Calculated properties

C2/m β-Ga2O3 with 4.17% Mn-for-Ga substitution (1.6×10²¹ dopants per cm³), r2SCAN cell dimensions of the dopant-free crystal, periodic neutral dopants on 6-coordinate sites with O ligands, local point group m, spin-orbit effects excluded
functional: HSE06 on r2SCAN geometries
remark: not checked against measurements; another form is close in energy, and other methods may prefer it
calculated mean energy of the second-lowest majority-spin Mn d level in the gap (above the valence band edge): 4.03 eV
calculated bottom of the second-lowest majority-spin Mn d level in the gap (above the valence band edge): 4.00 eV
calculated top of the second-lowest majority-spin Mn d level in the gap (above the valence band edge): 4.06 eV
filling of the second-lowest majority-spin Mn d level in the gap: 0.0 %
share on Mn of the second-lowest majority-spin Mn d level in the gap: 67 %

manganese-doped R3m InGaZnO4 with a dopant concentration of 1.4×10²¹ cm⁻³ (11.1% of the indium sites), Ga and Zn on separate crystal planes, periodically arranged neutral dopants, cell fixed to the undoped r2SCAN one, spin-orbit interaction omitted
functional: TASK on r2SCAN geometries
remark: not checked against measurements
calculated mean energy of the second-lowest majority-spin Mn d level in the gap (above the valence band edge): 1.79 eV
calculated bottom of the second-lowest majority-spin Mn d level in the gap (above the valence band edge): 1.78 eV
calculated top of the second-lowest majority-spin Mn d level in the gap (above the valence band edge): 1.82 eV
filling of the second-lowest majority-spin Mn d level in the gap: 0.0 %
share on Mn of the second-lowest majority-spin Mn d level in the gap: 57 %